DFT results

[transition-state theory on HSE06-D3(BJ)//r2SCAN+rVV10] SiO2(101) (α-cristobalite, 4.9 single silanols/nm²), reaction O-H* + BMe3 → O-BMe2* + CH4 (first ligand exchange), calculated in a cell of 1.63 square nanometers (remark: r2SCAN+rVV10 missed its lab check on barriers): base-10 log of the elementary-step rate constant, in s⁻¹, from the adsorbed initial state at 300 °C = 3.5, base-10 log of the elementary-step rate constant, in s⁻¹, from the adsorbed initial state at 400 °C = 4.7
[transition-state theory on HSE06-D3(BJ)//r2SCAN+rVV10] β-Si3N4(0001) surface with 6.0 NH2/nm² and 6.0 NH/nm², reaction N-SiHCl2* + NH3 → N-SiHCl(NH2)* + HCl (co-reactant's ligand exchange; following N-H* + SiHCl3 → N-SiHCl2* + HCl; the grafted Si is bonded to one NH of the surface), cell cross-section 1.50 nm² parallel to the surface (remark: r2SCAN+rVV10 missed its lab check on barriers; the products lie above the transition state): log10[k(300 °C)/s⁻¹], starting from the adsorbed state = 11.2, log10[k(400 °C)/s⁻¹], starting from the adsorbed state = 11.6
[transition-state theory on rev-vdW-DF2//r2SCAN+rVV10] otherwise hydrogen-terminated Si(001) 2x1 surface, reaction GeH3* → GeH* + H2(g) (elimination from an adsorbed fragment; the group's H leaves with one of its own H atoms) at the two atoms of one dimer (Si-GeH3 and Si-H), cell cross-section 2.36 nm² parallel to the surface (remark: not checked against measurements; a higher saddle may lie on the way; the surface rearranged as it relaxed): log10 of the rate coefficient for crossing the barrier, in s⁻¹, at 400 °C = 2.2, log10 of the rate coefficient for crossing the barrier, in s⁻¹, at 600 °C = 4.7, log10 of the rate coefficient for crossing the barrier, in s⁻¹, at 800 °C = 6.3, log10 of the rate coefficient for crossing the barrier, in s⁻¹, at 1000 °C = 7.4
[transition-state theory on RPBE//r2SCAN+rVV10] otherwise clean Ge(001)-2×1 with one C atom as the first atom's dimer partner, reaction H* + H* → H2(g) (recombinative desorption) at neighbouring atoms of two dimers in one row (Ge-H and Ge-H), cell cross-section 2.56 nm² parallel to the surface (remark: r2SCAN+rVV10 missed its lab check on barriers; a spin crossing wasn't calculated): log10 of the rate coefficient for crossing the barrier, in s⁻¹, at 300 °C = 1.5, log10 of the rate coefficient for crossing the barrier, in s⁻¹, at 400 °C = 3.3, log10 of the rate coefficient for crossing the barrier, in s⁻¹, at 500 °C = 4.6
[transition-state theory on r2SCAN+rVV10] clean Si(001)-2×1, reaction NH3(g) → NH2* + H* (dissociative adsorption; NH2 goes to the Si atom and H to the Ge atom) at neighbouring atoms of two dimers in one row (bare Si and bare Ge), 2.36 nm² cell (remark: this method missed its lab check on barriers; a state with two lone dangling bonds may have a lower, spin-polarized form; the adsorbed state is at another site): log10[k(400 °C)/s⁻¹], starting from the adsorbed state = 5.3, log10[k(600 °C)/s⁻¹], starting from the adsorbed state = 6.9, log10[k(800 °C)/s⁻¹], starting from the adsorbed state = 7.9, log10[k(1000 °C)/s⁻¹], starting from the adsorbed state = 8.7
[transition-state theory on HSE06-D3(BJ)//r2SCAN+rVV10] H-terminated Ge(001)-(2×1) with a single Ga atom as the dimer partner of the first atom, reaction H* + H* → H2(g) (recombinative desorption) at neighbouring atoms of two dimers in one row (Ge-H and Ge-H), no hydrogen adsorbed on gallium, 2.56 nm^2 supercell (remark: r2SCAN+rVV10 missed its lab check on barriers): log10 of the rate coefficient for crossing the barrier, in s⁻¹, at 300 °C = -1.3, log10 of the rate coefficient for crossing the barrier, in s⁻¹, at 400 °C = 0.9, log10 of the rate coefficient for crossing the barrier, in s⁻¹, at 500 °C = 2.5
[transition-state theory on rev-vdW-DF2//r2SCAN+rVV10] Cu(100) with 1.0 Cl per nm² on its terrace, etch step *Cu + *Cl → CuCl(g) (the Cu is an adatom, and takes Cl from the terrace), 1.01 nm² cell (remark: not checked against measurements; a higher saddle may lie on the way; the products lie above the transition state): log10 of the rate coefficient for barrier crossing in s⁻¹ at 25 °C = 9.2, log10 of the rate coefficient for barrier crossing in s⁻¹ at 250 °C = 10.8, log10 of the rate coefficient for barrier crossing in s⁻¹ at 600 °C = 11.6
[transition-state theory on r2SCAN+rVV10] Nb(110) with 7.3 F per nm² on its terrace, etch step *NbOF + *F → NbOF2(g) (the Nb is an adatom, and takes F from the terrace), 1.23 nm² cell (remark: not checked against measurements; the products lie above the transition state): log10 of the rate coefficient for barrier crossing in s⁻¹ at 25 °C = -1.6, log10 of the rate coefficient for barrier crossing in s⁻¹ at 250 °C = 4.8, log10 of the rate coefficient for barrier crossing in s⁻¹ at 600 °C = 8.2
[transition-state theory on rev-vdW-DF2//r2SCAN+rVV10] bare tetragonal SrTiO3(001), TiO2-ended, etch step *Ti + *OH + HBr(g) → *Ti-Br + H2O(g) (HBr turning OH into H2O, with its Br going to Ti; once the site has reacted with 1 HBr), 1.21 nm² cell (remark: not checked against measurements; a barrierless path may exist; the products lie above the transition state; the reference surface relaxed to a lower form): log10 of the kinetic constant in s⁻¹ for the adsorbed molecule passing over the barrier at 25 °C = 9.3, log10 of the kinetic constant in s⁻¹ for the adsorbed molecule passing over the barrier at 250 °C = 10.8, log10 of the kinetic constant in s⁻¹ for the adsorbed molecule passing over the barrier at 600 °C = 11.7
[transition-state theory on RPBE//r2SCAN+rVV10] Mo(110) + 0.9 F nm⁻² (terrace), etch step *Mo + *F → MoF(g) (the Mo is an adatom, and takes F from the terrace), simulation cell with a 1.12 nm² cross-section parallel to the surface (remark: not checked against measurements; a higher saddle may lie on the way; the products lie above the transition state): log10 of the rate coefficient for barrier crossing in s⁻¹ at 25 °C = 7.9, log10 of the rate coefficient for barrier crossing in s⁻¹ at 250 °C = 10.1, log10 of the rate coefficient for barrier crossing in s⁻¹ at 600 °C = 11.3
[transition-state theory on HSE06-D3(BJ)//r2SCAN+rVV10] hydroxylated anatase TiO2(001), with 4.7 terminal OH per nm², etch step *Ti + *OH + HF(g) + H2O(g) → *Ti-F + H2O(g) + H2O(g) (HF turning OH into H2O, with H2O as the proton's relay), simulation cell with a 1.28 nm² cross-section parallel to the surface (remark: not checked against measurements; the products lie above the transition state): log10 of the kinetic constant in s⁻¹ for the adsorbed molecule passing over the barrier at 25 °C = 1.3, log10 of the kinetic constant in s⁻¹ for the adsorbed molecule passing over the barrier at 250 °C = 6.0, log10 of the kinetic constant in s⁻¹ for the adsorbed molecule passing over the barrier at 600 °C = 8.5
[transition-state theory on RPBE//r2SCAN+rVV10] HfF4(100) surface, ligand transfer F* + AlCl(CH3)2 → Cl* + AlF(CH3)2, which hands Cl to a top Hf atom (originally bonded to 6 F), simulation cell with a 1.52 nm² cross-section parallel to the surface (remark: r2SCAN+rVV10 missed its lab check on barriers; a higher saddle may lie on the way; a lower path may exist; the products lie above the transition state): log10 of the kinetic constant in s⁻¹ for the adsorbed molecule passing over the barrier at 150 °C = 10.6, log10 of the kinetic constant in s⁻¹ for the adsorbed molecule passing over the barrier at 250 °C = 11.0, log10 of the kinetic constant in s⁻¹ for the adsorbed molecule passing over the barrier at 350 °C = 11.2